[evGW@r2SCAN] ordered Ga₀.₅Al₀.₅P₀.₇₅Sb₀.₂₅ in R3m, No. 160, +4.5% shear strain between [0001] and [1-100]: calculated E_gap = 1.25 eV
[DFT-LDA] YAlF₆ in Fm3̄m, No. 225: atomic volume = 15.2 A^3/atom
[HISS+SOC] BaZrCu in P4/nmm, No. 129: calculated E_gap = 0.00 eV
[MS-B86bl] Ti₄PdInC₂ in P6̄m2, No. 187: atomic volume = 14.1 A^3/atom
[hybrid DFT (HSE06)] RbCu₂AgTeSe in Cm, No. 8: calculated E_gap = 2.43 eV
[hybrid DFT (HSE06)] Nb₂CN in Amm2, No. 38: atomic volume = 11.6 A^3/atom
[DFT (r2SCAN)] Zr₂WN₃ in Immm, No. 71: calculated E_gap = 0.00 eV
[GFN1-xTB (tight binding)] ordered W₀.₇₅Mo₀.₂₅S₁.₂₅Se₀.₇₅ in P3m1, No. 156, -0.8% uniaxial strain along [11-20] (remark: doubtful: it relaxed to a cell whose proportions differ from the given one's by over 8%): softest optical mode frequency at q = 0 (negative if unstable) = 14.63 cm-1